Simulation summary

BF* + H* → HF* + B* on Ir(111) by r2SCAN+rVV10//rev-vdW-DF2 (remark: the same calculation in rev-vdW-DF2 missed its lab check; the saddle is only one stage's, and another may be higher; DFT didn't follow the whole path) => activation barrier from the separately adsorbed reactants 2.35 eV
surface step Mo(CH3)Br3* + H* → MoBr3* + CH4* on the (110) face of molybdenum by optB88-vdW//rev-vdW-DF2 (remark: the same calculation in rev-vdW-DF2 missed its lab check; the path may rise further; only an estimate, as no saddle converged; a reactant or product has no intact minimum) => activation barrier from the separately adsorbed reactants 1.06 eV
surface step CHCHCH(O)CHCCC* + O* → CCHCH(O)CHCCC* + OH* on the (10-11) face of ruthenium by rev-vdW-DF2 (remark: this method missed its lab check; a much lower path may exist) => activation barrier from the separately adsorbed reactants 1.67 eV
the reaction Rh(EtCp)(chd)* + O* → Rh(cyclo[C(CHCH3)CHCHCHCH])(chd)* + OH* on Rh(211), chd: 1,3-cyclohexadiene by r2SCAN+rVV10//rev-vdW-DF2 (remark: the same calculation in rev-vdW-DF2 missed its lab check; the slab's lower magnetic state isn't used) => activation barrier from the separately adsorbed reactants 2.72 eV